Within DFT (r2SCAN), ordered Hf0.5Ti0.5O2 (P2/c) (remark: doubtful: the cells may differ in a second way, such as a distortion that only some of them made, so their differences needn't come from the stated change) is found to have a theoretical density of 7.269 g cm⁻³, an average nearest-neighbor distance of 1.933 Å, a lattice parameter a of 4.749 Å, a length of lattice vector b of 5.544 Å, a cell parameter along the c axis of 5.044 Å and a lattice parameter β (conventional cell) of 92.61 deg. Measurements on Hf0.5Ti0.5O2 (Pbcn) find a density of 7.21 g/cm³.